Computed values

| compound | case | method | remark | result |
|---|---|---|---|---|
| the gas-phase reaction Te(OEt)2 + NH3 → Te(NH2)(OEt) + EtOH | - | CCSD(T)//PBE0-D3(BJ) | not checked against measurements; the barrier from the reactants' complex may be much higher | activation enthalpy at 298 K (one step, from separated reactants) 77.0 kJ/mol |
| gas-phase oxygen transfer Ru(tmm)(CO)2 + N2O → RuO(tmm)(CO)2 + N2 | tmm: trimethylenemethane | PBE0-D3(BJ)//ωB97X-D3(BJ) | the same calculation in ωB97M-V missed its lab check on activation energies | activation enthalpy at 298 K (from separated reactants, singlet path) 135.1 kJ/mol |